Calculated properties

tetragonal CaY₂Cu [P4/mmm] was studied in r²SCAN, where its G-modulus equals 22.5 GPa, its E-modulus equals 57.2 GPa, its Poisson ratio equals 0.27, its theoretical density equals 4.01 g/cm3, its inverse volume compressibility equals 41.6 GPa and its elastic anisotropy index Aᵁ equals 0.26.
monoclinic C₁₄H₁₀Cl₂Cu₂N₄ [P2₁/c] was studied in r2SCAN+rVV10, where its G-modulus equals 5.5 GPa, its E-modulus equals 14.9 GPa, its Poisson ratio equals 0.35, its theoretical density equals 2.10 g/cm3, its inverse volume compressibility equals 15.6 GPa and its elastic anisotropy index Aᵁ equals 14.
Within r²SCAN, hexagonal Zr₃RhPd₂Zn₃ [P-62m] is found to have a G-modulus of 40.5 GPa, an E-modulus of 111 GPa, a Poisson ratio of 0.37, a theoretical density of 8.54 g/cm3, an inverse volume compressibility of 137 GPa and an elastic anisotropy index Aᵁ of 0.64.
tetragonal ordered SrTe₀.₅S₀.₅ [P4/mmm] was studied in r2SCAN+rVV10, where its G-modulus equals 28.0 GPa, its E-modulus equals 69.0 GPa, its Poisson ratio equals 0.23, its theoretical density equals 4.29 g/cm3, its inverse volume compressibility equals 42.9 GPa and its elastic anisotropy index Aᵁ equals 0.79.
monoclinic PbTeF₆ [P2₁/c] was studied in r²SCAN, where its G-modulus equals 15.8 GPa, its E-modulus equals 39.1 GPa, its Poisson ratio equals 0.24, its theoretical density equals 6.08 g/cm3, its inverse volume compressibility equals 23.8 GPa and its elastic anisotropy index Aᵁ equals 0.55. Experimentally, PbTeF6 (phase not stated) has a density of 6.04 g/cm³ (powder, monoclinic, calculated from lattice parameters).
Within r²SCAN, hexagonal Ti₆NiSb₂ [P-62m] is found to have a G-modulus of 66.0 GPa, an E-modulus of 168 GPa, a Poisson ratio of 0.27, a theoretical density of 6.23 g/cm3, an inverse volume compressibility of 119 GPa and an elastic anisotropy index Aᵁ of 0.34.
Within r²SCAN, TlBO2 [P41] is found to have a G-modulus of 13.6 GPa, an E-modulus of 33.7 GPa, a Poisson ratio of 0.24, a theoretical density of 6.35 g/cm3, an inverse volume compressibility of 18.7 GPa and an elastic anisotropy index Aᵁ of 2.2.
G-phase Ta₆Co₁₆Ge₇ was studied in r²SCAN, where its G-modulus equals 117 GPa, its E-modulus equals 299 GPa, its Poisson ratio equals 0.27, its theoretical density equals 11.6 g/cm3, its inverse volume compressibility equals 221 GPa and its elastic anisotropy index Aᵁ equals 0.00.
Ag3(PF6)Br2 [C2/m] was studied in r²SCAN, where its G-modulus equals 6.8 GPa, its E-modulus equals 18.6 GPa, its Poisson ratio equals 0.36, its theoretical density equals 4.98 g/cm3, its inverse volume compressibility equals 20.3 GPa and its elastic anisotropy index Aᵁ equals 1.7.
hexagonal LaPt₄Ga [P-6m2] was studied in r²SCAN, where its G-modulus equals 40.3 GPa, its E-modulus equals 112 GPa, its Poisson ratio equals 0.39, its theoretical density equals 14.7 g/cm3, its inverse volume compressibility equals 172 GPa and its elastic anisotropy index Aᵁ equals 2.7.
Within r²SCAN, tetragonal SrCu₂O₂ [I4₁/amd] is found to have a G-modulus of 29.4 GPa, an E-modulus of 78.8 GPa, a Poisson ratio of 0.34, a theoretical density of 5.61 g/cm3, an inverse volume compressibility of 75.6 GPa and an elastic anisotropy index Aᵁ of 0.72. Experimentally, SrCu2O2 (I41/amd) has a density of 5.51 g/cm³ (single crystal, direct density measurement).
Within r²SCAN, rhombohedral Ru₄Al₃Si [R-3m] is found to have a G-modulus of 125 GPa, an E-modulus of 320 GPa, a Poisson ratio of 0.28, a theoretical density of 8.22 g/cm3, an inverse volume compressibility of 238 GPa and an elastic anisotropy index Aᵁ of 0.02.
Within r²SCAN, orthorhombic Sc₅MgZn₆ [Immm] is found to have a G-modulus of 47.1 GPa, an E-modulus of 118 GPa, a Poisson ratio of 0.25, a theoretical density of 4.87 g/cm3, an inverse volume compressibility of 78.0 GPa and an elastic anisotropy index Aᵁ of 1.4.
Within r2SCAN+U, orthorhombic GeV₂O₄F₂ [Pnma] is found to have a G-modulus of 63.2 GPa, an E-modulus of 161 GPa, a Poisson ratio of 0.27, a theoretical density of 4.44 g/cm3, an inverse volume compressibility of 116 GPa and an elastic anisotropy index Aᵁ of 0.28.
YCo4Al [P-6m2] was studied in r²SCAN, where its G-modulus equals 61.7 GPa, its E-modulus equals 161 GPa, its Poisson ratio equals 0.30, its theoretical density equals 6.83 g/cm3, its inverse volume compressibility equals 135 GPa and its elastic anisotropy index Aᵁ equals 0.17.
orthorhombic Y₄Mo₄O₁₁ [Pbam] was studied in r2SCAN+U, where its G-modulus equals 61.0 GPa, its E-modulus equals 159 GPa, its Poisson ratio equals 0.31, its theoretical density equals 6.08 g/cm3, its inverse volume compressibility equals 136 GPa and its elastic anisotropy index Aᵁ equals 0.57.
type-I clathrate elemental tin was studied in r²SCAN, where its G-modulus equals 21.1 GPa, its E-modulus equals 53.3 GPa, its Poisson ratio equals 0.26, its theoretical density equals 4.95 g/cm3, its inverse volume compressibility equals 37.3 GPa and its elastic anisotropy index Aᵁ equals 0.00. In the lab, Sn (I41/amd) shows a Young's modulus of 44.3 GPa (tensile). In the lab, Sn (white, I41/amd) shows a bulk modulus of 55 GPa. In the lab, Sn (β (tetragonal), I41/amd) shows a shear modulus of 20.6 GPa. In the lab, Sn (β (white), I41/amd) shows a Poisson's ratio of 0.332 and a density of 7.31 g/cm³ (293 K).
tetragonal Sr₂MgCu₄Ge₃ [P-4m2] was studied in r²SCAN, where its G-modulus equals 38.0 GPa, its E-modulus equals 97.1 GPa, its Poisson ratio equals 0.28, its theoretical density equals 5.91 g/cm3, its inverse volume compressibility equals 73.2 GPa and its elastic anisotropy index Aᵁ equals 0.30.
monoclinic BaScSe₃ [C2/m] was studied in r2SCAN+rVV10, where its G-modulus equals 19.0 GPa, its E-modulus equals 48.8 GPa, its Poisson ratio equals 0.29, its theoretical density equals 4.78 g/cm3, its inverse volume compressibility equals 34.3 GPa and its elastic anisotropy index Aᵁ equals 1.2.
trigonal HfTi₃As₂P₂ [P3m1] was studied in r²SCAN, where its G-modulus equals 90.1 GPa, its E-modulus equals 222 GPa, its Poisson ratio equals 0.23, its theoretical density equals 6.57 g/cm3, its inverse volume compressibility equals 137 GPa and its elastic anisotropy index Aᵁ equals 0.51.
cubic MoGa₄ [Im-3m] was studied in r²SCAN, where its G-modulus equals 68.1 GPa, its E-modulus equals 166 GPa, its Poisson ratio equals 0.22, its theoretical density equals 6.27 g/cm3, its inverse volume compressibility equals 98.7 GPa and its elastic anisotropy index Aᵁ equals 0.48.
Within r2SCAN+U, orthorhombic TlFeMo₂O₈ [Pnma] is found to have a G-modulus of 21.2 GPa, an E-modulus of 51.0 GPa, a Poisson ratio of 0.20, a theoretical density of 5.10 g/cm3, an inverse volume compressibility of 24.5 GPa and an elastic anisotropy index Aᵁ of 1.9.
hexagonal Ca₂VIr₃ [P6₃/mmc] was studied in r²SCAN, where its G-modulus equals 60.1 GPa, its E-modulus equals 160 GPa, its Poisson ratio equals 0.33, its theoretical density equals 11.2 g/cm3, its inverse volume compressibility equals 159 GPa and its elastic anisotropy index Aᵁ equals 0.81.
CdMo6S8 [R-3] was studied in r²SCAN, where its G-modulus equals 21.2 GPa, its E-modulus equals 57.7 GPa, its Poisson ratio equals 0.36, its theoretical density equals 5.65 g/cm3, its inverse volume compressibility equals 64.0 GPa and its elastic anisotropy index Aᵁ equals 6.4.